Rb2LiBiF6 [P4/mmm] by HSE06 hybrid DFT → optical dielectric constant 2.31, lowest optical phonon frequency -103 1/cm, maximum vibrational wavenumber 457 1/cm
NaN3 [C2/m] by HSE06 hybrid DFT → optical dielectric constant 2.24, min. optical phonon freq. (Γ point) 118 1/cm, top of the phonon spectrum at Γ with the LO–TO correction applied 2326 1/cm [experiment: NaN3 (R-3m): electronic permittivity 2.2]
Tl$_{2}$SiSe$_{3}$ [P$\bar{1}$] by r2SCAN meta-GGA → optical dielectric constant 7.51
CsLi$_{2}$Re$_{3}$O$_{12}$ [R$\bar{3}$c] by r2SCAN meta-GGA → optical dielectric constant 2.49, min. optical phonon freq. (Γ point) -37 1/cm, top of the phonon spectrum at Γ with the LO–TO correction applied 1016 1/cm
GaCl [Cmcm] by r2SCAN meta-GGA → optical dielectric constant 6.60
Li$_{4}$Sr$_{3}$Si$_{2}$N$_{6}$ [C2/m] by r2SCAN meta-GGA → optical dielectric constant 4.69, min. optical phonon freq. (Γ point) 44 1/cm, top of the phonon spectrum at Γ with the LO–TO correction applied 913 1/cm, mean polar phonon frequency 75 1/cm
FeRuP$_{4}$ [P2$_{1}$/c] by r2SCAN meta-GGA → optical dielectric constant 18.68, lowest optical phonon frequency 131 1/cm, top of the phonon spectrum at Γ with the LO–TO correction applied 502 1/cm, average transverse effective charge of iron -5.26 e, largest principal refractive index 4.49
Cs$_{2}$CaHfO$_{4}$ [P2$_{1}$/m] by r2SCAN meta-GGA → optical dielectric constant 3.07, min. optical phonon freq. (Γ point) 40 1/cm, top of the phonon spectrum at Γ with the LO–TO correction applied 757 1/cm